DFT results

formula, symmetry, case, functional, result
CoPt (001) surface, "Pmma, no. 51", film thickness 18.2 Å, DFT-PBEsol, DOS near EF (about ±0.2 eV) 1.115 states/eV per atom; spin polarisation of the electronic states near the Fermi level -62.81 %; maximum local spin moment 1.951 μB
hcp Ru (0001) surface, -, film thickness 4.2 Å, DFT-PBE, DOS near EF (about ±0.2 eV) 1.438 states/eV per atom
B27 TiSi (100) surface, -, film thickness 9.7 Å, DFT-PBEsol, DOS near EF (about ±0.2 eV) 0.545 states/eV per atom
NbWMo, -, "(010) film, about 9 Å thick (on the ordered crystal's own axes)", revPBE, DOS near EF (about ±0.2 eV) 0.853 states/eV per atom